With r2SCAN, we obtain for Fe3Ir (space group R-3m) a width of hyperbolic range of 0.00 eV and a mean interband ε2 from 800 to 2500 nm of 44.
With r2SCAN, we obtain for ScIrAu₂ (space group P4/mmm) an elastic constant (C11) of 261 GPa, an elastic constant (C12) of 137 GPa, an elastic constant (C13) of 147 GPa, an elastic constant (C33) of 250 GPa, an elastic constant (C44) of 101 GPa and an elastic constant (C66) of 43.9 GPa.
With r²SCAN+rVV10, we obtain for bismuth diselenide (BiSe₂) (space group C2/m) an elastic constant (C44) of 7.8 GPa, an elastic constant (C55) of 15.1 GPa, an elastic constant (C66) of 8.2 GPa, an elastic constant (C15) of 10.8 GPa, an elastic constant (C25) of 2.5 GPa and an elastic constant (C35) of 7.2 GPa.
Calculations on ScPt₂Sn₂ (space group P2₁/m) with r2SCAN yield an elastic constant (C11) of 141 GPa, an elastic constant (C12) of 77.3 GPa, an elastic constant (C13) of 97.9 GPa, an elastic constant (C22) of 180 GPa, an elastic constant (C23) of 88.2 GPa and an elastic constant (C33) of 107 GPa.
With r2SCAN, we obtain for ScZrIrPd (space group F-43m) an electrons per atom (filled shells, Sc 3d) of 1.8, a band centre from the Fermi level (filled shells, Sc 3d) of -2.89 eV, an electrons per atom (filled shells, Zr 4d) of 3.0, a band centre from the Fermi level (filled shells, Zr 4d) of -3.05 eV, an electrons per atom (filled shells, Ir 5d) of 8.0 and a band centre from the Fermi level (filled shells, Ir 5d) of -3.29 eV.
With r2SCAN, we obtain for TaCoPd (space group Cmcm) a mean Bader charge (Ta) of 1.23 e, a mean Bader charge (Co) of -0.64 e and a mean Bader charge (Pd) of -0.59 e.
Calculations on La₂Ga₃Si (space group P-6m2) with r2SCAN yield an absorption of a small sphere in water (400 to 700 nm) of 14 μm²/μm³ and an absorption of a small sphere in water (700 to 1350 nm) of 4.3 μm²/μm³.
With r2SCAN, we obtain for the Mössbauer signal from 119Sn nuclei in La₄IrSn (space group C2/c) an isomer shift against CaSnO3 or SnO2 (Sn) of 1.86 mm/s, a quadrupole splitting (Sn) of -0.43 mm/s, a field gradient Vzz (Sn) of 5.11 ×10²¹ V/m² and a field gradient's asymmetry (Sn) of 0.16.
With r²SCAN+rVV10 shifted to the HSE06 gap, we obtain for Cs₂ReCl₅F (space group I4mm) a refractive index at long wavelengths of 1.78, an electronic permittivity of 3.15, a refractive index at 589 nm of 1.81, a birefringence at long wavelengths of 0.066, a birefringence at 589 nm of 0.080 and a Abbe number of 27.
Calculations on ZrCuZn₁₁ (space group C2/m) with r2SCAN yield a mean Bader basin volume (Zr) of 16.2 Å³, a mean Bader basin volume (Cu) of 13.2 Å³ and a mean Bader basin volume (Zn) of 14.2 Å³.
Calculations on LaPtZn₂Ga (space group Imm2) with r2SCAN yield a volume of 19.6 Å³/atom.
With r2SCAN, we obtain for Ag₃PtRh₃O₈ (space group C2/m) a shear modulus of 31.1 GPa, a Young's modulus of 86.7 GPa, a Poisson ratio of 0.39, a density of 7.78 g/cm³, a hydrostatic bulk modulus of 136 GPa and a universal anisotropy index of 8.7.